Calculated properties

Calculations on ordered Hf0.5Zr0.5O2 (I41/a) with SevenNet-l3i5 (machine-learned potential) yield a mixing energy relative to HfO2 and ZrO2 in the P42/nmc structure of 0.644 meV atom⁻¹.